Computed values

MgNi2Ga [Fm-3m] by r²SCAN → density of states within about 0.4 eV of the Fermi level 0.566 states/eV per atom
tetragonal Ru4Pb4O13 [I-4m2], point defect Va_O (q = 0) (site 1 of 3), periodic cell with 42 atoms by PBEsol → density of states within about 0.4 eV of the Fermi level 0.556 states/eV per atom
hexagonal ZrTiInC [P-6m2], point defect N_i (q = 0), periodic cell with 32 atoms by PBEsol → density of states within about 0.4 eV of the Fermi level 0.387 states/eV per atom
trigonal NbSi5C3Ge3 [P3m1], point defect N_C (site 3 of 3), 8.33% N-doped by PBE → density of states within about 0.4 eV of the Fermi level 0.308 states/eV per atom
hexagonal TaMoS4 [P-6m2], point defect Cl_S (next to 3 Ta), 25% Cl doping, -1% biaxial strain in the (0001) plane by LDA (remark: doubtful: the average over energy may be far from the value at the Fermi level itself, and can even change the other way) → density of states within about 0.4 eV of the Fermi level 0.059 states/eV per atom
cubic NbCu2 [Fd-3m] by PBEsol → density of states within about 0.4 eV of the Fermi level 1.288 states/eV per atom
monoclinic SnGe2Sb2Te6 [Cm], point defect Va_Te (q = 0) (site 6 of 6), periodic cell with 33 atoms by rVV10 → density of states within about 0.4 eV of the Fermi level 0.337 states/eV per atom
cubic Al [Fm-3m], point defect H_i (q = 0), periodic cell with 27 atoms by PBE+D3 (remark: doubtful) → density of states within about 0.4 eV of the Fermi level 0.412 states/eV per atom
tetragonal Ba2LaCu2TaO8 [P4/mmm] by r²SCAN → density of states within about 0.4 eV of the Fermi level 0.132 states/eV per atom
hexagonal ordered W0.5Mo0.5Si [P-6m2] by PBE → density of states within about 0.4 eV of the Fermi level 0.384 states/eV per atom
monoclinic Ti3PtSi4 [Pm], point defect Ti_i (q = 0), periodic cell with 32 atoms by PBEsol → density of states within about 0.4 eV of the Fermi level 0.543 states/eV per atom
LiB2C4 [Cmmm], neutral C-on-B antisite, 28-atom cell by PBE → density of states within about 0.4 eV of the Fermi level 0.152 states/eV per atom
orthorhombic PtNiSi [Imm2], point defect Co_Ni, +3% (110) epitaxial strain, dopant fraction 1/8 by PBEsol → density of states within about 0.4 eV of the Fermi level 0.399 states/eV per atom
hexagonal Zr2TaC [P6_3/mmc] by r²SCAN → density of states within about 0.4 eV of the Fermi level 0.774 states/eV per atom
Ti2SnN3Br [P4/mmm] by PBEsol → density of states within about 0.4 eV of the Fermi level 0.454 states/eV per atom
tetragonal ordered Hf0.5Zr0.5N [P4/mmm] by r²SCAN → density of states within about 0.4 eV of the Fermi level 0.312 states/eV per atom, energy of mixing from HfN and ZrN in the Fm-3m structure 4.422 meV/atom
monoclinic Sn4Si4C5Ge3 [Pm], point defect Va_Sn (q = 0) (site 1 of 4), periodic cell with 32 atoms by PBEsol → density of states within about 0.4 eV of the Fermi level 0.184 states/eV per atom
Si9C [R3m], neutral Si vacancy (site 8 of 9), 40-atom cell by LDA → density of states within about 0.4 eV of the Fermi level 0.167 states/eV per atom
monoclinic Pd3Sb2Se2 [C2/m] by PBE → density of states within about 0.4 eV of the Fermi level 0.341 states/eV per atom
orthorhombic NbMo3S8 [Pmm2], point defect Va_S (q = 0) (site 3 of 4), periodic cell with 24 atoms by PBE → density of states within about 0.4 eV of the Fermi level 0.204 states/eV per atom
rhombohedral ordered Sn0.25Ge0.75 [R3m], point defect Ge_i (q = 0), periodic cell with 28 atoms by PBEsol (remark: doubtful) → density of states within about 0.4 eV of the Fermi level 0.259 states/eV per atom
Mn2GaAl2Ge [P4mm], neutral Ga vacancy, 24-atom cell by LDA → density of states within about 0.4 eV of the Fermi level 0.546 states/eV per atom, spin polarisation near the Fermi level -20.88 %, net spin moment of the cell 17.44 μB, largest spin moment on one atom 2.470 μB
hexagonal TaAl5 [P6_322] by r2SCAN+SOC → density of states within about 0.4 eV of the Fermi level 0.432 states/eV per atom
hexagonal Si2CGe [P6_3mc], point defect N_C, 1 in every 8 substituted by PBEsol → density of states within about 0.4 eV of the Fermi level 0.213 states/eV per atom